crystal & case & theory & remark & result \\
\hline
clean W(110) & reaction MoCl5 → MoCl4* + Cl* at a full inhibitor layer of 1,2-ethanedithiol (bound by ethanedithiol → C2H4* + 2 S* + H2; 2.0 per nm²), lateral cell area: 1.48 nm² & optB88-vdW//r²SCAN+rVV10 & not checked against measurements; the inhibitors move aside, over an unknown barrier & reaction energy from the separated reactants to the adsorbed products -2.46 eV \\
gaseous BMeI & name: iodo(methyl)boron & CCSD(T)//ωB97X-D3(BJ) & not checked against measurements & ionization energy without geometry relaxation 7.62 eV; vertical electron affinity EA_v 0.49 eV; EA_adiab 1.12 eV; anion VDE 1.86 eV \\
the reaction Ir(EtCp)(cod)(g) + 81/2 O3(g) → Ir(s) + 15 CO2(g) + 81/2 O2(g) + 21/2 H2O(g) & cod: 1,5-cyclooctadiene & ωB97M-V with measured sublimation enthalpies & this method missed its lab check & enthalpy of reaction at 298 K -163.79 eV \\
bare wurtzite ZnO(10-10) & etch step CH3Cl(g) → CH3 (on 1 O) + Cl (on 2 Zn) (CH3Cl breaking its C-Cl bond), 1.34 nm² cell & HSE06-D3(BJ)//r²SCAN+rVV10 & not checked against measurements & adsorption energy E_ads before reaction (negative = exothermic) -0.74 eV; E_rxn (product minus isolated reactants) -1.59 eV \\
pristine (100) surface of TiN & reaction Ru(EtCp)(dmpd) → Ru(EtCp)* + dmpd* (Ru(EtCp)(dmpd) = (2,4-dimethylpentadienyl)(ethylcyclopentadienyl)ruthenium) at a full inhibitor layer of acetylacetone (enol) (bound by Hacac → C5H7O2* + ½ H2; 3.4 per nm²), less one molecule per cell,, 1.78 nm² supercell, gas pressure 10 Pa & transition-state theory on rev-vdW-DF2//r²SCAN+rVV10 & not checked against measurements; from a constrained structure, not a true saddle; its electronic state is in doubt; the final products' energy is unknown; with estimated vibrations & log10 of the net rate per site in s⁻¹ at 150 °C, ignoring competing reactions -60.0; log10 of the net rate per site in s⁻¹ at 250 °C, ignoring competing reactions -48.8; log10 of the net rate per site in s⁻¹ at 350 °C, ignoring competing reactions -41.2 \\
β-IrSn₄ & after r2SCAN structural relaxation & hybrid DFT (HSE06) & - & ⟨vF⟩ 8.13 ×10⁵ m/s \\
quartz-type GeO₂ & substitutional chromium on the germanium site & G0W0@r²SCAN + r²SCAN relaxation energies & less sure for a partly filled d or f shell; the host's gap may be too narrow; not converged with the cell's size; not checked against measurements & (+1/+2) CTL above the VBM 1.69 eV \\
CdHfO₃ crystallized in a perovskite lattice & R3c, cell relaxed at zero pressure, pseudocubic frame with a ≤ b ≤ c & DFT (LDA) & not checked against measurements & average bond angle at the anions bridging octahedra 144.5 °; largest absolute difference between a cell angle and 90° 2.4 ° \\